Simulation summary

According to r2SCAN+rVV10, Ba₃AgNbS₆ [R-3c, No. 167] has a mean atomic volume of 25.6 Å3/atom.

At the r2SCAN level, Sr₂MgN₂ [Ibam, No. 72] shows a ΔEf of -0.71 eV atom⁻¹.

According to r2SCAN, Mg₂Ir₁₂P₇ [P-6, No. 174] has a mean atomic volume of 14.4 Å3/atom.

According to r2SCAN+rVV10, GaHTe [Cm, No. 8] has an electron effective mass m* of 0.38 m_e.